First-principles data

HSE06 predicts that Zr3C2 (space group P4/mbm) has a lowest optical phonon at the zone centre (negative if imaginary) of 151.6 cm⁻¹.
TM predicts that HfSnW2O10 (space group Cm) (remark: doubtful: it includes the strain energy of another functional's geometry) has a formation energy of -2.22 eV/atom.
r2SCAN gives MgSc3N (space group Cmmm) a formation energy of -0.92 eV/atom.
Experimentally, unstrained ZnTe (cubic, F-43m) has an electron mass of 0.122 m_e. AM05 predicts that wurtzite zinc telluride (space group P63mc) (ε_biax = -3% in the (11-20) plane) has an electron effective mass of 0.19 m_e.
r2SCAN predicts that InGa5AsP5 (space group P3m1) has a formation energy of -0.45 eV/atom.
LDA gives BiSb3S3 (space group R-3m) (ε_biax = +2% in the (0001) plane) a computed band gap of 0.00 eV.
r2SCAN predicts that MnNi2As (space group P4/mmm) (ε_biax = -1.6% in the (001) plane) has a density of states within about 0.4 eV of the Fermi level of 0.550 states/eV per atom, a spin polarisation near the Fermi level of -15.63 %, a largest spin moment on one atom of 3.634 μB, an energy relative to the unstrained cell of 3.363 meV/atom and a mean in-plane stress, positive in tension of -3.013 GPa.
r2SCAN predicts that AgAlSiTe4 (space group I-4) has a hole mass (harmonic mean over directions) of 0.336 m_e.
r2SCAN gives lithium potassium molybdate (KLiMoO4) (space group I-4) (fixed KLiCrO4 cell) a computed smallest direct gap of 5.045 eV.
HSE06 predicts that ErCuO3 (space group R-3c) (remark: not the ground state) has a magnetic moment of 0.64 μB/atom.
rev-vdW-DF2 gives Bi3AsS2Te4 (space group R3m) (fixed Bi3SbS2Te4 cell) (remark: doubtful: the gap is so narrow that the bands may be inverted) an electron effective mass of 0.15 m_e.
PET-OMat-S (machine-learned potential) predicts that LaY2Co2B2P3 (space group I4/mmm) has a formation energy of -0.84 eV/atom.
HISS predicts that MgPt2 (space group Pnma) has a volume of 15.2 Å³/atom.
HISS predicts that TiNbCo2Cu (space group Cmmm) has a computed band gap of 0.00 eV.
HSE06+D3(BJ) predicts that C15H15N3O2 (space group P-1) (under 1 GPa pressure) has a computed band gap of 1.91 eV.
PBEsol predicts that Co2NiCu2Al5 (space group Cm) has a volume of 12.9 Å³/atom.
LDA predicts that Al2BN2As (space group P3m1) has a density of states within about 0.4 eV of the Fermi level of 0.099 states/eV per atom.
r2SCAN predicts that Au2Co2TeO6 (space group C2/m) (+4.5% biaxial strain in (010), no Poisson relaxation) (remark: doubtful) has an energy relative to the unstrained cell of 41.29 meV/atom.
rev-vdW-DF2 predicts that selenium disulfide (SeS2) (space group Pa-3) has a volume of 20.0 Å³/atom.
vdW-DF2 gives KCuH3 (space group I4/mmm) a bulk modulus of 20 GPa.
r2SCAN+rVV10 gives PbSi4O9 (space group C2) a formation energy of -2.78 eV/atom.
PET-MAD-S 1.6 (machine-learned potential) predicts that YSn2 (space group Cmcm) (ε_biax = -1.2% in the (001) plane) has a volume of 25.9 Å³/atom.
PET-OMat-S (machine-learned potential) predicts that Zr4Ni4LiAg (space group P4/mnc) has a volume of 16.7 Å³/atom.
LDA gives Sn2MnTe4 (space group C2/m) (magnetic ordering: 120° spiral) a magnetic moment of 0.00 μB/atom.
PBEsol predicts that Nb5Fe (space group C2/m) has a magnetic moment of 0.03 μB/atom.
PBEsol gives Hf3ZrSb2As2 (space group P-3m1) (+3% biaxial strain in the (10-10) plane) (remark: doubtful: the average over energy may be far from the value at the Fermi level itself, and can even change the other way) a density of states within about 0.4 eV of the Fermi level of 0.284 states/eV per atom.
r2SCAN gives Nb3Cr2Mo3 (space group Immm) a computed band gap of 0.00 eV.
r2SCAN predicts that IrCoGa2 (space group P4/mmm) has a density of states within about 0.2 eV of the Fermi level of 0.286 states/eV per atom, a mean Fermi velocity of 6.049 10⁵ m/s, a spin polarisation near the Fermi level of 23.61 % and a largest spin moment on one atom of 0.807 μB.
MACE-MPA-0 (machine-learned potential) predicts that Sc5In3 (space group P63/mcm) has a lowest optical phonon at the zone centre (negative if imaginary) of 13.79 cm⁻¹.
mBJ gives Na2TlNbO4 (space group I-42m) (ε_biax = -1% in the (110) plane) a hole mass (harmonic mean over directions) of 2.161 m_e.
As measured, unstrained As2Te3 (monoclinic, C2/m) has a band gap of 1.0 eV (0 K). LDA predicts that alpha-As2Te3 (space group C2/m) (+3% shear strain between [001] and [010]) has a computed smallest direct gap of 0.461 eV.
r2SCAN predicts that Ni2AuIn4 (space group R-3m) has an elastic Debye temperature of 222.3 K.